amorphous Ga-Zn oxide (Ga:Zn = 1:2), Zn atom (bonded to 4 O; 3.67 Å from the defect) at an O vacancy with one H 3.8 Å away (charge -1; as H on metal; the missing O was bonded to 2 Ga and 1 Zn; the metals nearest to the vacant site are Zn at 1.7 Å, Ga at 1.8 Å, Zn at 2.1 Å, Zn at 2.4 Å and Zn at 2.8 Å)
functional: HSE06 on r²SCAN geometries
remark: such values missed their lab check; a learned potential made the glass; metals trap two of the electrons, and in HSE06 such forms are almost never as stable as charge +1
⁶⁷Zn quadrupole coupling constant (C_Q): -22.2 MHz